Simulation summary

wurtzite BeO (P6_3mc, hexagonal), Zn–vacancy complex (Zn_Be–V_Be), lowest-energy state along the hop path / PBEsol (remark: a rival form or path lies close; not checked against measurements) / lowest principal elastic dipole moment at charge -2 and EF = Ev (positive sign: defect expands the lattice) 7.3 eV / intermediate principal value of the elastic dipole tensor (positive = expansive) for charge state -2, Fermi level at the VBM 23.0 eV / most positive principal value of the elastic dipole tensor for charge state -2, Fermi level pinned at the VBM (positive for an expansive defect) 23.7 eV
Si2N2O (Cmc21), Al on Si's site next to a vacancy of N, in its lowest form at each charge / DD-r2SCAN (remark: not checked against measurements) / lowest principal elastic dipole moment at charge 0 (positive sign: defect expands the lattice) -7.0 eV / intermediate eigenvalue of the elastic dipole tensor in charge state 0 (positive for lattice expansion) 0.5 eV / P1 in the 0 charge state (elastic dipole principal values ordered P1 ≥ P2 ≥ P3, positive for dilatation of the crystal) 5.9 eV